Computed values

r2SCAN+rVV10 run on clean ruthenium (0001) surface, reaction HfCp(OMe)3 → Hf(C5H5)(OMe)2* + OMe* (HfCp(OMe)3 = (cyclopentadienyl)trimethoxohafnium) at a full inhibitor layer of acetic acid (bound by AcOH → C2H3O2* + ½ H2; 7.6 per nm²), less one molecule per cell,, 1.57 nm² cell (remark: an unconfirmed saddle; the inhibitors move aside, over an unknown barrier) finished: Bader net atomic charge of the reacting Ru at the saddle point = 0.06 e, Bader net atomic charge of the reacting Hf at the saddle point = 2.53 e, Bader net atomic charge of the reacting O at the saddle point = -1.12 e